## amorphous In-Ga-Zn oxide (In:Ga:Zn = 1:2:1), O atom (bonded to 1 In, 1 Ga and 1 Zn; 2.90 Å from the defect) at an O vacancy (charge 0; the missing O was bonded to 1 In, 2 Ga and 1 Zn; nearest metals Ga at 1.6 Å, In at 1.6 Å, Zn at 1.9 Å, Ga at 3.2 Å and Ga at 3.2 Å)
LAK on r²SCAN geometries results
remark: such values missed their lab check; a learned potential made the glass; includes a lasting rearrangement of the glass
quadrupole coupling C_Q of ¹⁷O: 4.68 MHz

## the gas-phase ion-pair formation e⁻ + Zr(NCO)(OMe)3 → Zr(NCO)(OMe)2⁺ + OCH3⁻ + e⁻
r²SCAN-D4//ωB97X-D3(BJ) results
remark: not checked against measurements
thermochemical threshold energy at 0 K: 9.62 eV

## short-circuited Re/wz-GaN/Re heterostructure with all layers (0001)-oriented, 8 cation planes thick, hcp Re strained to fit the film, abrupt single-domain model, planes counted from the interface that the polarization points away from
r²SCAN+rVV10 results
remark: not checked against measurements
density of states at the Fermi level in cation plane 7: 0.018 per eV per cation
density of states at the Fermi level in cation plane 8: 0.052 per eV per cation

## gas-phase dissociation Si(OMe)2(OtBu) → Si(OMe)(OtBu) + OCH3
PBE0-D3(BJ)//ωB97X-D3(BJ) results
remark: not checked against measurements
bond dissociation energy at 0 K: 2.80 eV

## Ti(0001) at a terrace loading of 0.8 F/nm², etch step *TiF2 + *F → TiF3(g) (the Ti is an adatom, and takes F from the terrace), cell area 1.19 nm²
RPBE//r²SCAN+rVV10 results
remark: not checked against measurements; its electronic state is in doubt; r2SCAN+rVV10's magnetism here may be an artefact; the open-shell product is less sure
reaction energy (to the separated products): 2.92 eV
desorption energy of the gaseous product: 2.39 eV

## Re3N [P-6m2], r2SCAN structure
r2SCAN meta-GGA results
ballistic conductance per area (across the (0001) plane): 0.986 ×10¹⁵ S/m²
ballistic conductance per area (across the (10-10) plane): 0.729 ×10¹⁵ S/m²
ballistic conductance per area (across the (11-20) plane): 0.740 ×10¹⁵ S/m²
ballistic conductance per area (across the (10-11) plane): 0.818 ×10¹⁵ S/m²

## amorphous In-Ga mixed oxide with a molar In-to-Ga ratio of 1:1, In atom (bonded to 5 O; to 6 O without the defect; 2.29 Å from the defect) at an O vacancy (charge +2; the missing O was bonded to 1 In and 2 Ga; nearest metals Ga at 1.8 Å, In at 2.3 Å, Ga at 2.7 Å, Ga at 2.8 Å and In at 3.2 Å)
r2SCAN meta-GGA results
remark: not checked against measurements; a learned potential made the glass; includes a lasting rearrangement of the glass; without the cell's charged background, about 0.2 eV higher per unit of positive charge; with the core hole its sign may differ
initial-state In 1s binding-energy shift (relative to its element's mean in the defect-free film): 0.02 eV
initial-state In 1s binding-energy shift (relative to the same atom without the defect): 0.11 eV

## aqueous cleavage of the Si-H bond of SiH-H on an edge of a ten-atom cage cut from silicon and capped with H, as on a (100) face (a cluster model of silicon) by OH⁻, 3 added explicit waters, c(etchant) = 1 mol/L, along the associative path
ωB97M-V/SMD//B3LYP-D4 results
remark: this method missed its lab check; the change with temperature is unreliable
Gibbs energy barrier at 80 °C (largest rise from the reactants or any minimum reached first): 75.8 kJ/mol
log10 of the Eyring rate per bond in s⁻¹ (80 °C, 1 mol/L of etchant): 1.7

## the gas-phase abstraction WOF4 + H → WOF3 + HF
transition-state theory with Eckart tunneling on PW6B95-D3(BJ)//ωB97X-D3(BJ) results
remark: not checked against measurements; strong spin-orbit coupling is left out
log10 of the rate constant in cm³ molecule⁻¹ s⁻¹ (100 °C, high-pressure limit): -17.0
log10 of the rate constant in cm³ molecule⁻¹ s⁻¹ (200 °C, high-pressure limit): -16.0
log10 of the rate constant in cm³ molecule⁻¹ s⁻¹ (300 °C, high-pressure limit): -15.1
log10 of the rate constant in cm³ molecule⁻¹ s⁻¹ (400 °C, high-pressure limit): -14.4

## OH-terminated amorphous Ta₂O₅ (4.7 OH nm⁻²), H2O adsorbed on a full inhibitor layer of acetylacetone (enol) (bound by Hacac + OH* → C5H7O2* + H2O; 3.1 per nm²), supercell area of 1.27 nm²
HSE06-D3(BJ)//r²SCAN+rVV10 results
remark: r2SCAN+rVV10 missed its lab check on layers' densities and losses; one patch of a glass that a learned potential made; the slab has a lower form
molecular adsorption energy (negative if bound): -0.51 eV

## OH-terminated amorphous Al₂O₃ (7.2 OH nm⁻²), reaction O-[C4H12NSi]* + MoCl5 → O-MoCl4* + [C4H12NSi]Cl at a full inhibitor layer of bis(dimethylamino)dimethylsilane (bound by SiMe2(NMe2)2 + H* → SiC4H12N* + C2H7N; 1.8 per nm²), less one molecule per cell,, supercell area of 1.11 nm²
optB88-vdW//r²SCAN+rVV10 results
remark: not checked against measurements; an unconfirmed saddle; one patch of a glass that a learned potential made; other bonds change too; the slab has a lower form
transition-state energy (relative to the separated reactants): -1.02 eV
activation barrier (from the adsorbed state): 0.72 eV

## yttrium rhodium silicide YRh₂Si₂ [I4/mmm, tetragonal], (101) single crystal, transport along [010], fully diffuse surface scattering (p = 0)
r²SCAN + a Boltzmann size-effect model results
remark: not checked against measurements; its bulk resistivity comes from a calculation that missed its lab check
square-wire resistivity at 295 K (5 nm wide): 70.5 μΩ cm
square-wire resistivity at 295 K (10 nm wide): 48.4 μΩ cm
square-wire resistivity at 295 K (20 nm wide): 36.7 μΩ cm

## amorphous HfO2 with 6.7 OH per nm², reaction O-[C3H9Si]* + Hf(NEtMe)4 → O-Hf(NEtMe)3* + [C3H9Si]NEtMe (Hf(NEtMe)4 = tetrakis(ethylmethylamido)hafnium) at a full inhibitor layer of (dimethylamino)trimethylsilane (bound by SiMe3(NMe2) + H* → SiC3H9* + C2H7N; 2.5 per nm²), less one molecule per cell,, 1.19 nm² cell
r²SCAN+rVV10 results
remark: one patch of a glass that a learned potential made; other bonds change too
reacting Si-N distance at the transition state: 1.97 Å
reacting Hf-O distance at the transition state: 2.13 Å
reacting Si-O distance at the transition state: 2.07 Å
reacting Hf-N distance at the transition state: 2.22 Å

## Ge-Ge bond oxidation by HO₂⁻ in water (Ge cluster model GeF₃-GeH₃), reactants plus 3 explicit H2O, etchant conc. 1 M, multistep oxidative route
ωB97M-V/SMD//B3LYP-D4 results
remark: this method missed its lab check; probably too high, as this functional overestimates saddles with a long O-O bond; ωB97M-V's barriers for Ge and SiGe are far above those from measured etch rates
Gibbs energy barrier at 25 °C (largest rise from the reactants or any minimum reached first): 91.4 kJ/mol
log10 of the Eyring rate per bond in s⁻¹ (25 °C, 1 mol/L of etchant): -3.2

## gas-phase dissociative ionization e⁻ + MoO2Cl(NEtMe) → MoO2Cl + NEtMe⁺ (rearranged) + 2 e⁻
r²SCAN-D4//ωB97X-D3(BJ) results
remark: not checked against measurements
thermochemical threshold energy at 0 K: 8.98 eV

## CH₃N(CH₃)CH₂CHN(CH₃)CH₃ on the mixed aluminum/cobalt-terminated CoAl (110) surface
rev-vdW-DF2 results
net Bader charge on the adsorbate: -0.69 e
work function change on adsorption (one adsorbate per 0.91 nm²): -1.80 eV
highest harmonic wavenumber of the adsorbate: 3017 cm-1